Within GGA-PBEsol, Ti5Si2C3 (No. 166) is found to have a phonon-limited electrical resistivity at 300 K in the lowest-resistivity direction of 11.94 micro-ohm cm, a maximum-to-minimum directional resistivity ratio of 3.28, a resistivity due to phonon scattering at 77 K, calculated with Ziman's formula of 1.48 micro-ohm cm, a phonon-limited (1/ρ)(dρ/dT) at T = 300 K of 0.426 % per K, a Drude transport lifetime τtr at T = 300 K of 20.4 fs and a PBEsol plasma energy of 3.93 eV.
YGeSi (Cmcm) (spin-orbit: if heavy) was studied in r²SCAN, where its phonon-limited electrical resistivity at 300 K in the lowest-resistivity direction equals 19.46 micro-ohm cm, its maximum-to-minimum directional resistivity ratio equals 5.11, its phonon-limited resistivity at 77 K from the Ziman formula (r2SCAN, including any spin-orbit correction) equals 5.11 micro-ohm cm, its phonon-limited TCR at 300 K (r2SCAN, including any SOC correction) equals 0.357 % per K, its r2SCAN Drude scattering time τ of electrons at 300 K, including any SOC correction equals 5.9 fs and its ħω_p (r2SCAN, incl. any SOC correction) equals 5.32 eV.
Within r²SCAN, YCo2Si2 (No. 139) is found to have a phonon-limited electrical resistivity at 300 K in the lowest-resistivity direction of 7.91 micro-ohm cm, a maximum-to-minimum directional resistivity ratio of 2.09, a phonon-limited resistivity at 77 K from the Ziman formula (r2SCAN) of 1.20 micro-ohm cm, a temperature coefficient of the phonon-limited resistivity at 300 K in r2SCAN of 0.404 % per K, a r2SCAN Drude scattering time τ at 300 K of 24.1 fs and a r2SCAN plasma frequency of 4.09 eV.
Within GGA-PBEsol, Ti5Ag2C3 (No. 166) is found to have a phonon-limited electrical resistivity at 300 K in the lowest-resistivity direction of 36.48 micro-ohm cm, a maximum-to-minimum directional resistivity ratio of 2.43, a resistivity due to phonon scattering at 77 K, calculated with Ziman's formula of 5.42 micro-ohm cm, a phonon-limited (1/ρ)(dρ/dT) at T = 300 K of 0.416 % per K, a Drude transport lifetime τtr at T = 300 K of 12.9 fs and a PBEsol plasma energy of 2.89 eV.
FePd2 (No. 139) was studied in GGA-PBEsol, where its phonon-limited electrical resistivity at 300 K in the lowest-resistivity direction equals 2.19 micro-ohm cm, its mean spin polarization of the phonon-limited electrical conductivity equals 87 %, its abs(mean current spin polarization), e–ph scattering only equals 87 % and its highest spin polarisation of the phonon-limited conductivity along any direction equals 92 %.
Within r²SCAN, CaLa2Si2S2 (No. 166) is found to have a phonon-limited electrical resistivity at 300 K in the lowest-resistivity direction of 24.57 micro-ohm cm.
TiV2C3 (No. 12) was studied in r²SCAN, where its phonon-limited electrical resistivity at 300 K in the lowest-resistivity direction equals 32.83 micro-ohm cm.